1. TaZn2Si (space group P4/mmm): DFT (r2SCAN) DOS within ~0.2 eV of EF 0.447 states/eV per atom, average Fermi velocity 6.480 10⁵ m/s, ħω_p (directional average) 7.002 eV, Drude plasma frequency for light polarized in the basal plane 7.494 eV, Drude plasma energy ħω_p along the c axis 5.897 eV, bulk resistivity × MFP, directional mean 8.188 10⁻¹⁶ Ω m²
2. V2AgGa (space group P4/mmm): DFT (r2SCAN) DOS within ~0.2 eV of EF 0.864 states/eV per atom, average Fermi velocity 3.318 10⁵ m/s, ħω_p (directional average) 4.754 eV, Drude plasma frequency for light polarized in the basal plane 5.181 eV, Drude plasma energy ħω_p along the c axis 3.757 eV, bulk resistivity × MFP, directional mean 8.791 10⁻¹⁶ Ω m²
3. TaNb2Cr2Mo (space group Cmmm), +1.2% biaxial strain in the (010) plane: DFT (LDA) DOS within ~0.2 eV of EF 0.757 states/eV per atom, strain energy 4.736 meV per atom, direction-averaged in-plane stress σip (positive for tension) 4.011 GPa
4. HfRh2Cu (space group P4/mmm): rev-vdW-DF2 DOS within ~0.2 eV of EF 0.895 states/eV per atom, average Fermi velocity 2.840 10⁵ m/s
5. 3R-NbS2, +2.25% shear strain between [11-20] and [1-100]: vdW-DF3-opt2 DOS within ~0.2 eV of EF 0.928 states/eV per atom, average Fermi velocity 2.298 10⁵ m/s, strain energy 1.738 meV per atom, shear stress τ 1.303 GPa
6. MoAl2Cu (space group Pmmm): WC DOS within ~0.2 eV of EF 0.545 states/eV per atom, average Fermi velocity 5.108 10⁵ m/s
7. Ta2ZrMoP4 (space group Pmm2): hybrid DFT (HSE06) DOS within ~0.2 eV of EF 0.164 states/eV per atom
8. Co2AlGe2 (space group P-3m1), +2% biaxial strain in the (0001) plane, other dimensions held: DFT (LDA) DOS within ~0.2 eV of EF 0.363 states/eV per atom, strain energy 10.87 meV per atom, direction-averaged in-plane stress σip (positive for tension) 6.291 GPa
9. CdCuOS (space group P4/nmm), +1.5% biaxial strain in the (100) plane, other dimensions held: hybrid DFT (HSE06) DOS within ~0.2 eV of EF 0.159 states/eV per atom, strain energy 2.617 meV per atom, direction-averaged in-plane stress σip (positive for tension) 1.484 GPa
10. CaLi2As2 (space group P-3m1): DFT (r2SCAN) DOS within ~0.2 eV of EF 0.582 states/eV per atom, ħω_p (directional average) 4.272 eV, Drude plasma frequency for light polarized in the basal plane 5.167 eV, Drude plasma energy ħω_p along the c axis 1.166 eV, bulk resistivity × MFP, directional mean 14.66 10⁻¹⁶ Ω m², basal-plane ρλ 10.08 10⁻¹⁶ Ω m²
11. Y2PtAl3 (space group R-3m): DFT (r2SCAN) DOS within ~0.2 eV of EF 0.557 states/eV per atom, ħω_p (directional average) 4.120 eV, Drude plasma frequency for light polarized in the basal plane 3.931 eV, Drude plasma energy ħω_p along the c axis 4.474 eV, bulk resistivity × MFP, directional mean 15.71 10⁻¹⁶ Ω m², basal-plane ρλ 17.40 10⁻¹⁶ Ω m²
12. WPt (space group Pmma): BLYP DOS within ~0.2 eV of EF 0.660 states/eV per atom, average Fermi velocity 4.042 10⁵ m/s